First-principles data

| formula | symmetry | system | method | remark | result |
|---|---|---|---|---|---|
| RuFe3C4 | R3 | (11-20) plane strained biaxially by -1.5% | AM05 | doubtful: it includes the strain energy of another functional's geometry | strain energy 6.697 meV atom⁻¹ |
| Rb5NaSe3 | P-62m | - | DFT (r2SCAN) | - | lattice parameter along the a axis 9.275 Å; c 4.956 Å; mass density 3.090 g cm⁻³; mean NN distance 3.163 Å |